Compound & Space group & Functional & K$_0$ [GPa] \\
\hline
Pd$_2$AgAu & P2/m & SevenNet-0 (machine-learned potential) & 130 \\
Ti$_2$Pt$_3$ & C2/m & EAM (force field) & 192 \\
NaMg$_2$Cd$_2$P$_3$ & R$\bar{3}$m & MACE-MPA-0 (machine-learned potential) & 46 \\
TaMoRu3Ir3 & P-6m2, hexagonal & PET-OMAD-S (machine-learned potential) & 311 \\
Mg$_3$Zn$_4$Te$_7$ & R3m & DFT-PBEsol & 43 \\
B$_4$P$_2$AsSb & Amm2 & PET-OMat-S (machine-learned potential) & 129 \\
Ag2ZnPbS2Te2 & Fmm2 & PET-OMAD-S (machine-learned potential) & 44 \\
Pd$_3$Pt$_3$Cu$_2$ & Immm & DFT-HSE06 & 199 \\
Fe$_5$S$_4$ & I4/m & DFT-PBEsol & 156 \\
AgAlSnTe$_4$ & I$\bar{4}$ & MACE-MPA-0 (machine-learned potential) & 25 \\
Ag2InGaO4 & P-3m1 & DFT-PBEsol & 137 \\
TiNb$_2$Co & Imm2 & DFT-PBEsol & 173 \\